- TaPd₈Au₂ in C2/m: r²SCAN elastic tensor component C11 280 GPa, elastic tensor component C12 158 GPa, elastic tensor component C13 122 GPa, elastic tensor component C22 243 GPa, elastic tensor component C23 158 GPa, elastic tensor component C33 280 GPa